With DFT (LDA), we obtain for InTlNP in R3m, No. 160 (at a pressure of 3 GPa) (remark: doubtful) a mean Fermi velocity of 4.197 10⁵ m/s.
Calculations on CuPt-ordered In0.5Ga0.5Sb (at a pressure of 1.5 GPa) with BLYP yield a volume of 34 Å³ per atom.